Calculated properties

Within HSE, Pb2O3 (P21/c) is found to have a formation enthalpy of -0.87 eV/atom. Measurements on it find a formation enthalpy of -491.7 kJ/mol, or -1.019 eV/atom (298 K). monoclinic arsenic triselenide was studied in r2SCAN+rVV10 with the gap of HSE06, with independent particles, where its imaginary refractive index k of the film at 365 nm equals 1.31 and its real part of the film's complex refractive index at 365 nm equals 3.99. Within r²SCAN, lithium lutetium fluoride (P-42c, no. 112) is found to have a formation enthalpy of -3.99 eV/atom. La2Pd2O5 (P42/m) was studied in HSE, where its formation enthalpy equals -2.28 eV/atom. AuAgNa4 (I422, no. 97) (spin-orbit: if heavy) was studied in the Boltzmann equation for a metal (r2SCAN, scaled by Ziman's formula, with PBEsol's spin-orbit correction), where its electrical resistivity due to phonon scattering at 77 K in the Ziman approximation, using r2SCAN with any correction for spin-orbit interaction equals 1.26 μΩ cm. Within r²SCAN, La5Sr4C18 (P4/mmm, no. 123) is found to have a min ω_opt(Γ) of 42 cm⁻¹ and a maximum zone-center phonon frequency without the nonanalytic correction of 1803 cm⁻¹. Within Boltzmann equation in the hybrid HSE06, Ge5P6 (C2/m, no. 12) (temperature: 300) is found to have an average lattice thermal conductivity at 300 K from the Boltzmann transport equation (HSE06) of 21.10 W/(m·K), a lattice contribution to the thermal conductivity at 300 K, minimized over direction (Boltzmann equation, HSE06 hybrid functional) of 1.91 W/(m·K), a κL anisotropy (max/min) at 300 K from the HSE06 phonon BTE of 25.96, an average phonon broadening relative to mode frequency at 300 K from the BTE with the HSE06 hybrid functional of 0.32 % and a ratio of coherences' conductivity κC to total lattice thermal conductivity at 300 K (Boltzmann equation, HSE06) of 0.44 %. Within HSE, Ga2Cd2TlKRb4Se8 (P2_1, no. 4) is found to have a volume of 34.6 Å^3/atom. Within r²SCAN, ZnBe4Se5 (I-4) is found to have a volume of 18.2 Å^3/atom. CuPbTlGeO4 (P2_1/c, no. 14) (temperature: 300) was studied in Boltzmann equation in PET-MAD, on a structure that the potential relaxed and DFT didn't, where its Tr(κL)/3 at 300 K (BTE, ML interatomic potential) equals 0.49 W/(m·K), its highest principal lattice thermal conductivity at 300 K from the Peierls–Boltzmann equation with a machine-learned force field equals 0.73 W/(m·K), its lattice thermal conductivity along the least conductive direction at 300 K (BTE, machine-learned potential) equals 0.31 W/(m·K), its ratio of largest to smallest principal lattice thermal conductivity at 300 K from the phonon Boltzmann equation with a machine-learnt potential equals 2.35, its direction-averaged LTC in the isotopically pure limit at 300 K (MLP-based phonon BTE) equals 0.49 W/(m·K) and its phonon ⟨Γ/ω⟩ at 300 K (MLIP, BTE) equals 5.43 %. Al4Ga2Ru9Fe2Ta (P-1, no. 2) was studied in r²SCAN, where its theoretical density equals 9.91 g/cm3, its energy above the lowest-energy combination of other phases equals 13 meV atom⁻¹, its E_coh per atom equals 5.74 eV/atom and its DOS at the Fermi level equals 0.68 per eV per atom. In3AsSe3 (Cm, no. 8) was studied in strained cells' levels (r2SCAN, without spin-orbit coupling), where its deformation potential constant for holes equals 1.7 eV.